Calculated properties

[DFT-r2SCAN] Pd2Pt5In (Pbam): L* = 86, a* = 0.00, b* (CIELAB color) = 4, metric chroma C*ab = 4